monoclinic F2OPb2 in C2/m by r²SCAN+rVV10 -> CBM effective mass 0.59 mₑ
orthorhombic aluminum tantalate in Cmc21, +3% axial strain along [001] at fixed cross-section by PBE (remark: doubtful) -> CBM effective mass 0.67 mₑ
tetragonal Al2LaO6Y in I-42m by PBEsol -> CBM effective mass 0.64 mₑ
trigonal ordered Cd0.5Zn0.5Se in P3m1 by PBEsol+D3 -> CBM effective mass 0.08 mₑ
trigonal Bi2GeSb2Te7 in P3m1, +1.5% equibiaxial strain in (0001) by r²SCAN -> CBM effective mass 0.15 mₑ
monoclinic Al2GaN4Sc in Cm, under uniaxial strain of -3% in the [010] direction by PBEsol -> CBM effective mass 0.29 mₑ
monoclinic zinc metasilicate in Cm by PBEsol -> CBM effective mass 0.31 mₑ
orthorhombic GeO8SiTi2 in Imm2 by LAK -> CBM effective mass 1.57 mₑ
Bi2S3, sheet, on the lattice of Bi2Se3 by r²SCAN -> CBM effective mass 0.20 mₑ
tetragonal AlBN2 in P-4m2, -1% equibiaxial strain in (110) by PBEsol -> CBM effective mass 0.42 mₑ
orthorhombic GeO4Ti in Pmn21 by PBEsol -> CBM effective mass 0.64 mₑ
CsMnCl3 in R-3m, -3% uniaxial strain along [1-100] by PBEsol (remark: not the ground state) -> CBM effective mass 1.40 mₑ
orthorhombic lithium orthotantalate in Pmn21 by rSCAN -> CBM effective mass 0.69 mₑ
WS2 in P63/mmc, +0.75% uniaxial strain along [1-100] by LDA (remark: doubtful) -> CBM effective mass 0.50 mₑ
rhombohedral Li2NbO6Ta in R3 by LDA (remark: doubtful) -> CBM effective mass 1.23 mₑ
monoclinic cadmium metastannate in C2/m, -1% equibiaxial strain in (001) by LAK -> CBM effective mass 0.22 mₑ